Calculated properties

Within GGA-PBEsol, YZrN2 (R-3m) is found to have a bulk modulus K of 220 GPa.
Ba2IrO6Pt (Fm-3m) was studied in GGA-PBEsol (remark: not the ground state), where its bulk modulus K equals 151 GPa.
Within SevenNet-l3i5 (machine-learned potential), GeMoSi (C2/m) is found to have a bulk modulus K of 193 GPa.
Within GGA-PBEsol, Li2AlInSe4 (I-4) is found to have a bulk modulus K of 36 GPa.
NaSnSb (R3m) was studied in PET-OMat-S+D3(BJ) (machine-learned potential), where its bulk modulus K equals 26 GPa.
Within GGA-PBEsol, CoV2 (I4/mcm) is found to have a bulk modulus K of 225 GPa.
AuIrVW (Pmmm) was studied in GGA-PBEsol, where its bulk modulus K equals 286 GPa.
Within GGA-PBEsol, Al2As2InP (Immm) is found to have a bulk modulus K of 88 GPa.
Within PET-MAD-S 1.6 (machine-learned potential), ZrNbCSi (P-3m1) is found to have a bulk modulus K of 170 GPa.
Within PET-OMat-S (machine-learned potential), LaRuSn (P4/nmm) is found to have a bulk modulus K of 65 GPa.
Within rVV10, GaNiRuZn (F-43m) is found to have a bulk modulus K of 168 GPa.
SrAl2Te4 (I422) was studied in PET-OMAD-S (machine-learned potential), where its bulk modulus K equals 26 GPa.
Ba3In4O9 (R3) was studied in MACE-MPA-0+D3(BJ) (machine-learned potential), where its bulk modulus K equals 108 GPa.
CdHg2ZnS3Se (Pm) was studied in Stillinger-Weber (force field), where its bulk modulus K equals 67 GPa.
Ba3STe2 (P-3m1) was studied in GGA-PBEsol, where its bulk modulus K equals 36 GPa.
Within GFN1-xTB (tight binding), Al2As3Ga2Sb (Fmm2) is found to have a bulk modulus K of 61 GPa.
AsCa2Rh3 (R-3m) was studied in HSE, where its bulk modulus K equals 126 GPa.
Al4AsS3 (I4/mmm) was studied in PET-OMAD-S (machine-learned potential), where its bulk modulus K equals 81 GPa.
Within PET-OMat-S (machine-learned potential), Ta3NbCo2 (Fmm2) is found to have a bulk modulus K of 209 GPa.
ordered In0.2Ga0.8Bi (I-4m2) was studied in GGA-PBEsol, where its bulk modulus K equals 40 GPa.
Within MACE-MPA-0 (machine-learned potential), MnV4W (F-43m) is found to have a bulk modulus K of 153 GPa.
As2MgNa2Zn (P-4m2) was studied in HSE, where its bulk modulus K equals 45 GPa.
MgPt2Ga (P4/mmm) was studied in PET-MAD-S 1.6 (machine-learned potential), where its bulk modulus K equals 156 GPa.
Within GGA-PBEsol, Ca2AgIn (Fm-3m) is found to have a bulk modulus K of 41 GPa.
Within GGA-PBEsol, Au3Cl3Cs3KRb2 (Cm) is found to have a bulk modulus K of 13 GPa.
Within GGA-PBEsol, L12 Rh3V is found to have a bulk modulus K of 288 GPa.
Within GGA-PBEsol, CdMoTi2 (P4/mmm) is found to have a bulk modulus K of 130 GPa.
Within rVV10, S2Se2SnZr (Cm) is found to have a bulk modulus K of 26 GPa.
Al2Mn5 (R-3m) was studied in SevenNet-0 (machine-learned potential), where its bulk modulus K equals 122 GPa.
TiCo2Al2 (I4/mmm) was studied in MACE-MPA-0 (machine-learned potential) (remark: doubtful: it relaxed to a cell whose proportions differ from the given one's by over 8%), where its bulk modulus K equals 161 GPa.
AsAuSr2 (R-3m) was studied in GGA-PBEsol, where its bulk modulus K equals 31 GPa.
CMgY3 (Pm-3m) was studied in MACE-MPA-0 (machine-learned potential), where its bulk modulus K equals 65 GPa.